formula, case, functional, remark, result
slab of Si(111) in which every first-layer atom is bonded to one OH, "etch step (*Si)3Si(OH) + HBr(g) → (*Si)3SiBr + H2O(g) (HBr replacing OH), 1.15 nm² supercell", rev-vdW-DF2//r2SCAN+rVV10, not checked against measurements; a proton is already shared or passed in the adsorbed state, adsorption energy before reaction (negative if bound) -0.65 eV
amorphous SiO2 with 4.1 OH per nm², "reaction O-H* + SiI4 → O-SiI3* + HI (first ligand exchange), 1.45 nm² cell", HSE06-D3(BJ)//r2SCAN+rVV10 with a ωB97M-V cluster correction, not checked against measurements; one patch of a glass that a learned potential made, "adsorption energy before reaction (negative if bound) -1.11 eV; reaction energy (from the separated reactants to the separated products) -0.75 eV; reaction energy (from the separated reactants to the adsorbed products, before desorption) -1.02 eV; desorption energy of the gaseous product 0.27 eV"
"bare Ge(111), with adatoms and rest atoms (2×2)", "etch step COF2(g) → COF (on 1 Ge) + F (on 1 Ge) (COF2 breaking its C-F bond), 1.66 nm² supercell", RPBE//r2SCAN+rVV10, not checked against measurements, adsorption energy before reaction (negative if bound) 0.09 eV; reaction energy (from the separated reactants to the product) -1.02 eV
β-Si3N4(0001) with 6.0 NH2 and 6.0 NH per nm², "reaction N-H* + Sn(tBu)(NMe2)3 → N-Sn(tBu)(NMe2)2* + HNMe2 (first ligand exchange), 1.50 nm² cell", rev-vdW-DF2//r2SCAN+rVV10, not checked against measurements, "adsorption energy before reaction (negative if bound) -0.92 eV; reaction energy (from the separated reactants to the separated products) -0.58 eV; reaction energy (from the separated reactants to the adsorbed products, before desorption) 0.15 eV"